Q: What does r2SCAN give for an O atom (bonded to 2 In and 1 Ga; to 3 In and 1 Ga without the defect; 1.97 Å from the defect) at interstitial H (charge -1; as a hydroxyl; nearest metals Zn at 2.4 Å, Ga at 2.4 Å, Zn at 2.5 Å, In at 2.7 Å and In at 2.8 Å) in amorphous InGaZnO4 (remark: not checked against measurements; a learned potential made the glass; metals trap two of the electrons, and in HSE06 such forms are almost never as stable as charge +1; without the cell's charged background, about 0.2 eV higher per unit of positive charge; with the core hole its sign may differ)?
A: The O 1s binding energy shift in the initial-state approximation, relative to the O mean in the pristine film is -0.25 eV and the initial-state contribution to the O 1s binding energy shift, referenced to the same atom with no defect present is -0.04 eV.